crystal & system & functional & mean travel of the anions relative to the cations [Å] & effective charge of an anion over its travel [e] \\
\hline
HfO₂ in space group Pca2₁ (No. 29) & (101)-oriented layer strained biaxially by -1%, whole-crystal polarization flip in which oxygen goes through the planes of metal atoms, by way of Pbcm & r²SCAN+rVV10 & 0.674 & -2.04 \\